Rh$_8$Ru [I4/mmm] by GFN1-xTB (tight binding) => minimum optical phonon frequency ω$_{min}$ at the Γ point (imaginary modes negative) 99.82 cm-1
InGaCu$_2$O$_4$ [P$\bar{3}$m1] by PBEsol => minimum optical phonon frequency ω$_{min}$ at the Γ point (imaginary modes negative) 41.26 cm-1
VInSrF$_6$ [P312] by SevenNet-l3i5 (machine-learned potential) => minimum optical phonon frequency ω$_{min}$ at the Γ point (imaginary modes negative) 43.39 cm-1
Al$_2$Zn$_3$S$_5$Se [R3] by PET-OMat-S (machine-learned potential) => minimum optical phonon frequency ω$_{min}$ at the Γ point (imaginary modes negative) 74.61 cm-1
MnLiKCl$_6$ [P312] by MACE-MPA-0 (machine-learned potential) => minimum optical phonon frequency ω$_{min}$ at the Γ point (imaginary modes negative) 43.84 cm-1
Ni$_{15}$Pt [P$\bar{6}$m2] by PBEsol => minimum optical phonon frequency ω$_{min}$ at the Γ point (imaginary modes negative) 85.99 cm-1
Ti8N [P42/mnm] by PET-OMat-S (machine-learned potential) => minimum optical phonon frequency ω$_{min}$ at the Γ point (imaginary modes negative) -51.17 cm-1
Hg3BeSTe3 [R3m] by MACE-MPA-0 (machine-learned potential) => minimum optical phonon frequency ω$_{min}$ at the Γ point (imaginary modes negative) 20.38 cm-1
AuCd4 [I4/m] by LDA => minimum optical phonon frequency ω$_{min}$ at the Γ point (imaginary modes negative) 81.86 cm-1
Pt$_2$YGe$_2$ [P4/nmm] by PBEsol => minimum optical phonon frequency ω$_{min}$ at the Γ point (imaginary modes negative) 48.75 cm-1
AsCl$_3$ (arsenic trichloride) [R$\bar{3}$], at 1.5 GPa by rev-vdW-DF2 => minimum optical phonon frequency ω$_{min}$ at the Γ point (imaginary modes negative) 73.26 cm-1
Li$_3$Co$_2$Hf$_3$ [P$\bar{6}$2m] by SevenNet-0 (machine-learned potential) (remark: doubtful: it relaxed to a cell whose proportions differ from the given one's by over 8%) => minimum optical phonon frequency ω$_{min}$ at the Γ point (imaginary modes negative) 65.72 cm-1
AlAgGeS$_4$ [I$\bar{4}$] by PET-OMAD-S+D3(BJ) (machine-learned potential) => minimum optical phonon frequency ω$_{min}$ at the Γ point (imaginary modes negative) 59.86 cm-1
Zn$_2$SO$_4$ [P2/c] by MACE-MPA-0+D3(BJ) (machine-learned potential) => minimum optical phonon frequency ω$_{min}$ at the Γ point (imaginary modes negative) 16.50 cm-1
Ti3Rh6SnPb2 [Immm] by PBEsol => minimum optical phonon frequency ω$_{min}$ at the Γ point (imaginary modes negative) 75.02 cm-1
WNaF$_6$ [Fm$\bar{3}$m] by PET-OMat-S (machine-learned potential) => minimum optical phonon frequency ω$_{min}$ at the Γ point (imaginary modes negative) 23.26 cm-1